Simulation summary

With hybrid DFT (HSE06), we obtain for NaLiTeO4 (I-4) (+1.6% uniaxial strain along [110]) (remark: without LO-TO splitting) a highest-frequency Γ mode without LO–TO splitting of 817 1/cm.

With vdW-DF3-opt1, we obtain for Ir3NiSi2 (P-4m2, #115) a cell volume per atom of 14.2 Å³/atom.

Calculations on TaRh2 (P6_3/mmc, #194) with DFT (r2SCAN) yield a cell parameter a of 4.392 Å, a c-axis length of 5.424 Å, a D_calc of 14.18 g/cc and a ⟨dNN⟩ of 2.594 Å.

With MS0, we obtain for Zr4Si2CN (P-3m1, #164) (-2.25% biaxial strain in the (0001) plane) an average DOS within approximately ±0.2 eV of the Fermi level of 0.323 states/eV per atom, a strain energy of 14.17 meV atom⁻¹ and an avg. in-plane stress (+ = tension) of -6.429 GPa.

With hybrid DFT (HSE06), we obtain for Au2AgZn (P4/mmm, #123) (at 6 GPa) a cell volume per atom of 16.0 Å³/atom.

Calculations on ZnPb3S3Se (R3m, #160) with r2SCAN+rVV10+SOC yield a ΔEf of -0.57 eV/atom.

Calculations on H (P6_3/mmc, #194) with HSE06+BSE yield a binding energy E_bind of the lowest momentum-direct exciton of 2.944 eV, an E_opt (first bright exciton) of 7.073 eV and a n at 589 nm including e–h interaction of 1.403. Experiment gives H2 (solid, P63/mmc) a refractive index of 1.13 (at 514 nm, 4.4 K, parahydrogen).

With DFT (PBEsol), we obtain for SrNi2Si2 (I4/mmm, #139) (-3.6% biaxial strain in the (001) plane, other dimensions held) (remark: without LO-TO splitting) a highest-frequency Γ mode without LO–TO splitting of 386 1/cm.